DFT results

an isolated pair of neutral P and Sr atoms, lowest electronic state found, classical scattering by the repulsive part of the potential, by centre-of-mass energy; scalar-relativistic PBE0 (remark: not checked against measurements); diffusion cross-section Q⁽¹⁾ at E = 100 eV: 4.02 Å²; diffusion cross-section Q⁽¹⁾ at E = 300 eV: 2.34 Å²; diffusion cross-section Q⁽¹⁾ at E = 1000 eV: 1.10 Å²; diffusion cross-section Q⁽¹⁾ at E = 3000 eV: 0.521 Å²
PH3 bound to hydroxylated monoclinic HfO2(001), areal density of bridging OH 7.6/nm², associative (non-dissociative) adsorption at 0.95 nm⁻²; r2SCAN+rVV10; shortest adsorbate–surface P–Hf distance: 2.96 angstrom; largest change in P-H bond length on adsorption: -0.009 angstrom